DFT results

PBEsol run on HfN₂W (space group #187) finished: density of states within about 0.2 eV of the Fermi level = 0.358 states/eV per atom
PET-OMat-S (machine-learned potential) run on Al₂FeMnPt₄ (space group #166) finished: elastic constant C11 = 205.4 GPa, elastic constant C12 = 174.4 GPa, elastic constant C13 = 130.8 GPa, elastic constant C33 = 258.0 GPa, elastic constant C44 = -20.24 GPa
PBEsol run on As₃Ga₂In₂N (space group #6), biaxial ε∥ = +0.5%, (100) plane finished: lattice constant a = 6.516 Å, lattice constant b = 3.889 Å, lattice constant c = 6.934 Å, density = 5.746 g/cm³, mean distance to the nearest neighbour = 2.298 Å, shortest distance from In to its first shell of neighbours = 2.180 Å
PET-OMat-S (machine-learned potential) run on FeNiPdPt (space group #160) finished: elastic constant C44 = 59.24 GPa, Poisson's ratio (Hill average) = 0.331, longitudinal speed of sound in a polycrystal = 4.684 km/s, transverse speed of sound in a polycrystal = 2.352 km/s, elastic Debye temperature = 328.7 K
r2SCAN+D3(BJ) run on GaBNAs (space group P-6m2), at 1.5 GPa finished: volume = 16.4 Å³/atom
PBEsol run on rutile-type iron(II) fluoride finished: largest spin moment on one atom = 3.440 μB [measured: ordered moment 4 μB (for Fe, 23 K)]
PBE run on K2BrI (space group P4/mmm) finished: elastic constant C33 = 34.46 GPa, elastic constant C44 = 1.58 GPa
LDA run on CoFe₂Ni (space group #10), uniaxial strain ε = +2% along [010] finished: computed band gap = 0.00 eV